First-principles data

r2SCAN+rVV10 run on I41/amd MoB(001) on Fm-3m KCl(100), fit 2 finished: d_min (film–substrate) = 2.83 Å, interface dipole = 1.44 eV
r2SCAN meta-GGA run on Au3Ti on top of a-HfO2 (remark: a learned potential made the glass) finished: vacuum work function of the electrode cleaved from the insulator = 4.07 eV, work of separation with slabs frozen at the interface geometry = 2.26 J/m2
HSE06 hybrid DFT run on indium tellurate (P321, no. 150) finished: calculated lowest direct bandgap = 3.16 eV
r2SCAN meta-GGA run on W2Ni3P (P63/mmc) finished: theoretical density = 13.46 g/cm³, cohesive energy (E_coh) = 5.79 eV atom⁻¹, density of states at the Fermi level = 0.48 per eV per atom
r2SCAN meta-GGA run on Ti8Ga4N (10-12) surface (P63/mmc, no. 194) finished: surface energy = 1.86 J/m2
r2SCAN+rVV10 with HSE06 band edges run on indium(I) bromide (010) [Cmcm]/Rb2CaH4 (001) [I4/mmm] stack finished: E_v(InBr) - E_v(Rb2CaH4) = 1.37 eV, E_c(InBr) - E_c(Rb2CaH4) = -1.75 eV
DFT (PBEsol) run on CaCo2O4 (Pmmn) finished: bulk modulus = 160 GPa
r2SCAN+rVV10 with HSE06 band edges run on copper aluminum oxide (01-12) [R-3m]/copper(I) bromide (110) [F-43m] stack finished: E_v(CuAlO2) - E_v(CuBr) = -0.594 eV, E_c(CuAlO2) - E_c(CuBr) = 0.716 eV
r2SCAN+rVV10 run on film of gold (111) [Fm-3m] on lead iodide (0001) [P63mc] [4H polytype] (remark: this method failed a lab check: work of separation) finished: W_sep = 0.426 J/m2
r2SCAN meta-GGA run on Ta2N3F (Amm2, no. 38) finished: bulk modulus = 168 GPa
r2SCAN meta-GGA run on Ti6SnO (P63/m, no. 176) finished: theoretical density = 5.50 g/cm³, cohesive energy (E_coh) = 5.15 eV atom⁻¹, density of states at the Fermi level = 0.609 per eV per atom
r2SCAN+rVV10 run on film of PdCoO2 (0001) [R-3m] on cobalt disilicide (111) [Fm-3m] finished: W_sep = 4.93 J/m2, d_min (film–substrate) = 2.21 Å, contact potential difference = -0.749 eV
r2SCAN+rVV10 run on film of barium oxide (100) [Fm-3m] on zinc cyanamide (110) [I-42d] finished: W_sep = 0.589 J/m2, d_min (film–substrate) = 1.88 Å, interface dipole = -1.29 eV
r2SCAN meta-GGA run on ScRh4Si2 (Pnma, no. 62) finished: theoretical density = 8.66 g/cm³, energy relative to competing phases = -54 meV atom⁻¹, cohesive energy (E_coh) = 6.03 eV atom⁻¹, density of states at the Fermi level = 0.39 per eV per atom
r2SCAN+rVV10 run on film of sodium iodide (110) [Fm-3m] on CsS (101) [Immm], fit 2 finished: W_sep = 0.254 J/m2, d_min (film–substrate) = 2.76 Å, interface dipole = 2.52 eV
r2SCAN+rVV10 with HSE06 band edges run on beryllium oxide (10-10) [P63mc]/tin monosulfide (100) [Pnma] stack finished: E_v(BeO) - E_v(SnS) = -4.05 eV, E_c(BeO) - E_c(SnS) = 4.32 eV
r2SCAN+rVV10 run on film of PdCoO2 (01-12) [R-3m] on sodium (110) [Im-3m] finished: W_sep = 1.52 J/m2, d_min (film–substrate) = 2.20 Å, contact potential difference = 2.21 eV
r2SCAN+rVV10 run on film of indium (101) [I4/mmm] on lanthanum rhodate (110) [Pnma] finished: d_min (film–substrate) = 2.16 Å, interface dipole = 0.748 eV
r2SCAN+rVV10 run on film of gallium antimonide (110) [F-43m] on germanium telluride (11-20) [R3m], fit 2 finished: W_sep = 0.608 J/m2, d_min (film–substrate) = 2.48 Å, interface dipole = -0.237 eV
r2SCAN+rVV10 run on Fm-3m KH(110) on Pnma CsPbBr3(010) finished: W_sep = 0.703 J/m2, d_min (film–substrate) = 1.98 Å, interface dipole = -2.66 eV
r2SCAN+rVV10 run on film of strontium yttrium oxide (001) [Pnma] on carbon (110) [Fd-3m] finished: d_min (film–substrate) = 1.41 Å
r2SCAN+rVV10 run on molybdenum disulfide/HfSSe vdW heterojunction finished: binding energy between the layers = 15.8 meV Å⁻², interlayer separation = 3.41 Å, interface dipole = -0.00493 eV
r2SCAN+rVV10 run on film of nickel disilicide (111) [Fm-3m] on molybdenum diphosphide (111) [Cmc21] finished: W_sep = 1.87 J/m2, d_min (film–substrate) = 2.23 Å, contact potential difference = -0.148 eV
r2SCAN meta-GGA run on Y2O2(O2) (P3121, no. 152) finished: epitaxial strain on silicon (111) at the optimal symmetry-conserving lattice match = 1.3 %, area of the smallest cell lattice-matched to silicon (111) to within 2% = 13 Å², lattice mismatch strain with Si(111) for the best simple match that retains symmetry = 1.3 %, lattice mismatch strain with Si(111) at the best simple match = 1.3 %
r2SCAN+rVV10 run on film of Ru4Si3 (001) [Pnma] on calcium fluoride (110) [Fm-3m] (remark: this method failed a lab check: work of separation) finished: W_sep = 1.06 J/m2
r2SCAN+rVV10 with HSE06 band edges run on Fm-3m RbBr(110) on I4/mmm Rb2HgO2(001) finished: E_v(RbBr) - E_v(Rb2HgO2) = -1.66 eV, E_c(RbBr) - E_c(Rb2HgO2) = 0.308 eV
r2SCAN meta-GGA run on TaW3 (Fm-3m, no. 225) finished: bulk modulus = 292 GPa
r2SCAN+rVV10 run on film of Ta2Ni (110) [I4/mcm] on tin dioxide (101) [P42/mnm] finished: d_min (film–substrate) = 1.92 Å, interface dipole = -1.49 eV
r2SCAN with hybrid band edges run on a-La0.6P0.4O1.9/gallium nitride (remark: a learned potential made the glass; this method failed a lab check: barrier for electrons) finished: conduction-band offset ΔE_c (barrier for electrons) = 3.51 eV
r2SCAN+rVV10 run on film of TiRu (100) [Pm-3m] on yttrium antimonide (100) [Fm-3m] finished: W_sep = 3.65 J/m2, d_min (film–substrate) = 2.77 Å, contact potential difference = -0.145 eV
r2SCAN+rVV10 with HSE06 band edges run on monolayer PdSe2 on In(101) (remark: this method failed a lab check: a barrier's change between two contacts, against spectra) finished: n-type SBH = 0.554 eV, p-type SBH = 1.69 eV
r2SCAN meta-GGA run on dinickel silicide in contact with InAlP2 (110) finished: interface energy per unit area = 1.34 J/m2